When initially bare rutile SnO2(110), after adsorbing 4.7 HF per nm² (1.29 nm² cell) is calculated with r²SCAN+rVV10 (remark: from a provisional projection; sensitive to the slab's thickness), the mean F-Sn ICOHP for added F bonded to 1 Sn is -5.19 eV and the mean fluorine–tin bond order (ICOBI) for added fluorine bound to 1 Sn is 0.49.